First-principles data

| Formula | Space group | Functional | Result |
|---|---|---|---|
| Ba3P | R-3m | r²SCAN+rVV10 | plasma frequency 0.49 eV; rms Fermi velocity 1.82 ×10⁵ m/s; resistivity times mean free path 410 ×10⁻¹⁶ Ω m²; lowest plasma frequency 0.06 eV; highest plasma frequency 0.60 eV; resistivity times mean free path along best axis 276 ×10⁻¹⁶ Ω m² |
| Pd2PtGa | Fmmm | r2SCAN | mean Bader charge (Pd) -0.17 e; mean Bader charge (Pt) -0.47 e; mean Bader charge (Ga) 0.82 e |
| C<sub>14</sub>H<sub>14</sub>N<sub>8</sub>NiO<sub>2</sub> | P2<sub>1</sub>/c | r²SCAN+rVV10 | other spins edge below the valence band top 0.30 eV; other spins edge above the conduction band bottom 0.02 eV |
| Al1 Au3 Y1 | P2<sub>1</sub>/m | r2SCAN | shear modulus 28.3 GPa; Young's modulus 78.4 GPa; Poisson ratio 0.39; density 12.1 g/cm³; hydrostatic bulk modulus 115 GPa; universal anisotropy index 3.4 |
| Ag2 Pd1 Zn1 | P4/mmm | r2SCAN | bulk modulus 128 GPa |
| Tl2AgInF6 | Fm-3m | r2SCAN | mean Bader basin volume (Tl) 29.4 Å³; mean Bader basin volume (Ag) 17.8 Å³; mean Bader basin volume (In) 10.8 Å³; mean Bader basin volume (F) 14.7 Å³ |
| La2Ni4CuGa3 | P-4m2 | r2SCAN | field gradient Vzz (La) -2.03 ×10²¹ V/m²; field gradient's asymmetry (La) 0.13; quadrupole coupling size (La) 10.1 MHz; highest NQR line (La) 2.16 MHz; field gradient Vzz (Cu) 1.46 ×10²¹ V/m²; field gradient's asymmetry (Cu) 0.00 |
| Ca1 O4 Rh2 | Pnma | r2SCAN | electrons per atom (filled shells, Rh 4d) 7.3; band centre from the valence band top (filled shells, Rh 4d) -2.62 eV; electrons per atom (filled shells, O 2p) 5.0; band centre from the valence band top (filled shells, O 2p) -4.64 eV |
| Ag1 Sc6 Te2 | P-62m | r2SCAN | nearest neighbours (Sc–Ag) 2.76 Å; nearest neighbours (Sc–Te) 2.98 Å |
| sodium aluminum tungstate (NaAlW<sub>2</sub>O<sub>8</sub>) | C2/c | r2SCAN | gap slope with pressure -0.7 meV/GPa; calculated gap slope with log volume 0.03 eV; hydrostatic bulk modulus 35.7 GPa |
| Cl4 Ga1 I1 Mn1 | C2/m | r²SCAN+U+rVV10 | electron mass (at 5° from the normal to the ab plane) 0.44 m_e; electron mass (along b) 0.60 m_e; electron mass (at 5° from a) 0.92 m_e |
| Bi4 Ca1 O13 Si3 | P6<sub>3</sub> | r2SCAN | electron mass (in the ab plane) 3.0 m_e; electron mass (along c) 1.8 m_e |